We ran r²SCAN on HSE06 geometries on the complex formed by O on the N site and O on the N site in wurtzite aluminium nitride (charge -1, spin 1/2, about C1 symmetry, nucleus: O with 3 Al at 1.79 to 1.85 Å, part of the defect, 3.8 Å from the atom with the most spin) (remark: this charge is never the stable one; rough, as it's sensitive to the k-mesh; in a test radical the isotropic part was over 25% off the all-electron value) and found that its ¹⁷O isotropic hyperfine coupling constant is -6.13 MHz and its ¹⁷O anisotropic hfi parameter (A∥ − a)/2 is -0.15 MHz.
When Zn at a substitutional site in C (carbon) (Fd$\bar{3}$m, #227) (charge -1, spin 1/2, about C3v symmetry, nucleus: C with 3 C at 1.49 Å and 1 Zn at 1.85 Å, with the most spin) is calculated with HSE06, the ¹³C isotropic hyperfine parameter a$_{iso}$ is 89.6 MHz, the dipolar ¹³C hyperfine coupling constant T (A∥ = a$_{iso}$ + 2T) is 53.0 MHz, the net unpaired spin inside the atomic Voronoi polyhedron is 0.433 electrons, the s contribution to the site's PAW-sphere spin magnetisation is 0.022 electrons and the N$_{p}$↑ − N$_{p}$↓ in the atom's PAW sphere is 0.288 electrons.
We ran r²SCAN+rVV10 on Al$_{0.67}$Sc$_{0.33}$N, layered hexagonal, buckling suppressed by constraint, cation-site dopants Mg (4.17%) and Si (4.17%) (unstressed, disorder represented by a single Al$_{28}$Sc$_{16}$Si$_{2}$Mg$_{2}$N$_{48}$ quasirandom cell) (remark: not checked against measurements) and found that its ΔE vs. wurtzite (B4) is 73.9 meV per formula unit.
We ran r²SCAN with a full core hole on an O atom (neighbours Ga at 1.86 Å (which has 4 O), Zn at 2.15 Å (5 O), In at 2.19 Å (5 O), In at 2.23 Å (6 O); 3.33 Å from the defect) at an O vacancy (charge 0; the missing O was bonded to 2 In and 2 Ga; nearest metals Ga at 1.7 Å, In at 1.9 Å, Ga at 2.6 Å, In at 2.7 Å and Ga at 3.6 Å) in amorphous In-Ga-Zn oxide (In:Ga:Zn = 2:3:1) (remark: such values missed their lab check; a learned potential made the glass) and found that its O K-edge XANES onset shift (same atom, with defect minus without) is 0.21 eV and its O K-edge XAS centroid shift vs. the same atom in the defect-free structure is 0.11 eV.